Calculated properties

Crystal  Symmetry  System  Method  Remark  Result
ZrHfS$_3$Te  P3m1  neutral S monovacancy (V$_\text{S}$) (site 2 of 3), 24-atom cell, from the pure elements  SevenNet-l3i5 (machine-learned potential)  doubtful: it includes the strain energy of another functional's geometry  defect formation energy 3.1 eV
NbNBr  P3m1  -  SevenNet-l3i5 (machine-learned potential)  doubtful: it includes the strain energy of another functional's geometry  formation enthalpy -0.5 eV/atom
Zn$_2$C  P4$_2$/mnm  (001)-oriented surface, 6.6 Å film  PBEsol+D3(BJ)  doubtful: it includes the strain energy of another functional's geometry  E$_{surf}$ 1.9 J m-2
Ta2NbC3  C2/m  (100) surface, 6.7 Å film  PET-OMat-S (machine-learned potential)  -  E$_{surf}$ 1.2 J m-2
TiZrSr$_2$O$_6$  P4/mmm  -  rigid-ion Morse (force field)  -  cell volume per atom 13 A^3/atom
GaAl$_2$P$_3$  Cmc2$_1$  -  PBE  -  cell volume per atom 21 A^3/atom
β-gallium nitride  -  (110)-oriented surface, 9.7 Å film  PBE  -  mean nearest-neighbour distance 1.925 Å; slab thickness d between the centres of the outermost atoms 8.108 Å; minimum nearest-neighbour distance 1.862 Å
HfWO$_4$  Pmmm  -  r²SCAN  -  lattice constant a 3.050 Å; b-axis lattice constant 6.834 Å; c 6.851 Å